Calculated properties

Calculations on L12 Ag$_3$Au with PBEsol yield a density of states within about 0.4 eV of the Fermi level of 0.266 states/eV per atom.

With OFR2, we obtain for Ti5Rh3 (Im-3m) a density of states within about 0.4 eV of the Fermi level of 1.088 states/eV per atom.

Calculations on a (001) slab of NbVSi (Pnma) (film 3.9 angstroms in thickness) with HSE06 yield a density of states within about 0.2 eV of the Fermi level of 0.551 states/eV per atom.

With r²SCAN+D3(BJ), we obtain for TiPdSi (Pnma) an energy of formation of -0.91 eV per atom.

Calculations on a (100) slab of Ba$_3$In$_2$Ge$_2$ (Immm) (film 8.9 angstroms in thickness) with HSE06 (remark: doubtful: it includes the strain energy of another functional's geometry) yield a surface energy of 0.68 J/m².

Calculations on the neutral S vacancy in RbFeS$_2$O$_8$ (P$\bar{3}$) (36-atom host supercell) with HSE06 (remark: not the ground state) yield a largest spin moment on one atom of 4.221 μB.

Calculations on HfNi4Si2 (P42/mnm) with optB88-vdW yield a density of states within about 0.4 eV of the Fermi level of 0.742 states/eV per atom.

Calculations on the (100) surface of CdHg3ZnTe5 (Imm2) (4.5 Å film) with HSE06 yield a theoretical smallest direct gap of 2.110 eV.

Calculations on Rh$_{16}$Al$_{15}$Sb (Fm$\bar{3}$m) with HSEsol yield a density of states within about 0.4 eV of the Fermi level of 0.353 states/eV per atom.

With HSE06, we obtain for TaNbRu4Rh2 (Pmm2) a density of states within about 0.4 eV of the Fermi level of 0.720 states/eV per atom.

Calculations on Zr$_4$CoPt (P4/mcc) with EAM (force field) yield a shear modulus (Hill average) of 28.63 GPa, a Young's modulus (Hill average) of 79.99 GPa, an elastic constant C11 of 152.7 GPa, an elastic constant C12 of 133.1 GPa, an elastic constant C13 of 106.9 GPa and an elastic constant C33 of 168.1 GPa.

With PBEsol, we obtain for a (110)-cut slab of CaPdBi (about 7 Å thick, with strontium in place of the outermost calcium) a work function of 3.26 eV.

Calculations on Sr$_2$Pd$_3$GaGe$_4$ (C222) with PBEsol yield a lattice constant a of 6.070 Å, a lattice constant b of 6.083 Å and a lattice constant c of 10.56 Å.

Calculations on a Fe substitutional on Ni (site 3 of 4) in Pt$_3$Ni$_4$ (R3m) (with 25% iron) with PBEsol yield a density of states within about 0.4 eV of the Fermi level of 1.273 states/eV per atom, a spin polarisation near the Fermi level of -45.98 %, a net spin moment of the cell of 5.571 μB and a largest spin moment on one atom of 2.763 μB.

With HSEsol, we obtain for the neutral Nb vacancy (site 1 of 2) in TiNb$_2$WAl$_{12}$ (Cmm2) (48-atom host supercell) a density of states within about 0.4 eV of the Fermi level of 0.179 states/eV per atom.

Calculations on the (010) surface of La2Cu2O5 (Pbam) (20.8 Å film) with r²SCAN+D3(BJ) yield a surface energy of 0.99 J/m².

Calculations on Si$_2$SeS (C2) with rVV10 yield an energy of mixing from SiS and SiSe in the C2/m structure of 0.595 meV/atom.

With r²SCAN+rVV10, we obtain for a (101) slab of IrPtSn$_4$ (P4/mmm) (film 14.8 angstroms in thickness) a work function of 4.43 eV.

With r²SCAN+rVV10, we obtain for a Sn substitutional on Al in TiMnFeAl (F$\bar{4}$3m) (1 out of 8) (remark: doubtful) a density of states within about 0.4 eV of the Fermi level of 0.554 states/eV per atom, a spin polarisation near the Fermi level of -10.67 %, a net spin moment of the cell of 33.43 μB and a largest spin moment on one atom of 3.373 μB.

Calculations on the neutral O vacancy (site 2 of 7) in MgZn$_6$O$_7$ (Cm) (28-atom host supercell) with HSE06 yield a mean outward shift of the defect site's first shell of neighbours of -0.109 Å and a largest shift of a host atom of 0.219 Å.

Calculations on Pd$_{10}$InHgSe$_2$ (I4/mmm) with PBEsol yield a density of states within about 0.4 eV of the Fermi level of 0.362 states/eV per atom and an energy of mixing from Pd5InSe and Pd5HgSe in the P4/mmm structure of -3.082 meV/atom.

With PBEsol, we obtain for a (10$\bar{1}$0) slab of Sc$_3$IrGa$_2$Al$_3$ (P$\bar{6}$2m) (film 5.7 angstroms in thickness) a work function of 3.57 eV.

With r²SCAN+D3(BJ), we obtain for a two-dimensional crystal of HfTaS2Se2 (Cm) (1 ML) a density of states within about 0.2 eV of the Fermi level of 0.375 states/eV per atom.

Calculations on ScAg$_3$P$_2$O$_8$ (C2/m) with vdW-DF-cx yield an energy of formation of -1.96 eV per atom.